Calculated properties

According to r2SCAN+rVV10, the band of the Si-O stretch of OH bonded to Si (mixed with the bend of OH bonded to Si; motion of the slab's own bonds; the higher in wavenumber of 2 such; one mode per cell) at the reacting site before the step O-MoOCl3* + H2S → O-MoOCl2(SH)* + HCl (earlier: MoOCl4 binds at O-H and loses Cl as HCl) on hydroxylated α-cristobalite SiO2(101) (single silanols, 4.9 OH/nm²) (1.6 nm² cell) (remark: not checked against measurements) has an infrared intensity I_⊥ (per cell, field perpendicular to the surface plane) of 13 km/mol. At the r2SCAN ΔSCF level, an added O atom (bonded to 2 Ti at 1.81 to 1.82 Å with an angle of 102°; 1.8 Å into the amorphous Ta2O5 from the electrode's outer plane) at interstitial O (1.8 Å into the amorphous Ta2O5 from the electrode's outer plane) in a stack of amorphous Ta2O5 between TiN(001) electrodes with 5.2 more O per nm² (remark: atoms' shifts narrowly missed their lab check; one small model of the interface; includes a wider rearrangement of the stack; atoms move off their sites; the oxide's binding energies are probably too high) shows a Fermi-level-referenced O 1s binding energy (calibrated with one measured line) of 529.45 eV. At the PBEsol on HSE06 geometries level, a silver atom occupying a silicon lattice site (AgSi) in β-Si3N4 (charge -2, spin 1/2, about Cs symmetry, nucleus: Si with 4 N at 1.65 to 1.76 Å, 3.14 Å from the atom with the most spin, mean of 2 alike) shows a spin density integrated over the atom's Voronoi cell of 0.007 electrons. According to r2SCAN, a Zn atom (bonded to 4 O; 3.58 Å from the defect) at interstitial H (charge -1; as H on metal; nearest metals Zn at 1.7 Å, In at 1.9 Å, In at 2.8 Å, Zn at 2.8 Å and Zn at 2.9 Å) in a-In-Zn-O (cation ratio In:Zn = 1:5) (remark: not checked against measurements; a learned potential made the glass; usually not the lowest form at this charge; without the cell's charged background, about 0.2 eV higher per unit of positive charge; with the core hole its sign may differ) has an initial-state contribution to the Zn 1s binding energy shift from the average over Zn atoms in the defect-free film of -0.09 eV and an initial-state Zn 1s core-level binding energy shift relative to the same atom in the defect-free structure of -0.01 eV. According to PBE0-D3(BJ)//ωB97X-D3(BJ), the vapor-phase protolysis VOCl3 + HN(CH3)2 -> VO(N(CH3)2)Cl2 + HCl (remark: the same calculation in ωB97M-V missed its lab check on activation energies) has an activation enthalpy ΔH‡ at 298 K for the singlet pathway from isolated reactants of 24.7 kJ mol⁻¹. According to harmonic transition-state theory on rev-vdW-DF2, the elementary step *Si3H8 → *SiH3SiHSiH3 + *H on Si-terminated C54-TiSi2(111) in the presence of 10.3 preadsorbed CH3 per nm² (1.36 nm² cell) (remark: this method missed its lab check on clean surfaces' barriers; the layer has a lower arrangement that the search missed; the surface itself rearranges; the layer rearranges into a lower form than its reference; may include a further rebuilding of the surface; the barrier may be too low, as DFT didn't follow the whole path) has a log10 of the reactive sticking probability at 300 °C, assuming no blocking by the layer of -14.9. At the LAK with a full core hole on r2SCAN geometries level, an O atom (neighbours Ga at 1.89 Å (which has 4 O), Ga at 1.89 Å (4 O), In at 2.27 Å (5 O), In at 2.28 Å (6 O); 2.49 Å from the defect) at an O vacancy (charge +2; the missing O was bonded to 3 In and 1 Ga; nearest metals Ga at 2.3 Å, In at 2.6 Å, In at 2.6 Å, In at 2.6 Å and Zn at 2.7 Å) in amorphous indium gallium zinc oxide with an atomic ratio of In:Ga:Zn = 4:1:1 (remark: such values missed their lab check; a learned potential made the glass) shows an O K-edge XANES onset shift (same atom, with defect minus without) of -0.43 eV and an O K-edge absorption centroid shift relative to the same atom without the defect of -0.21 eV. At the binary-encounter-Bethe (BEB) theory on G0W0 levels//ωB97X-D3(BJ) level, gaseous Si(vinyl)F2 (name: difluoro(vinyl)silicon) (remark: this method missed its lab check) shows a maximum total electron ionization cross section σ_max of 9.76 Å².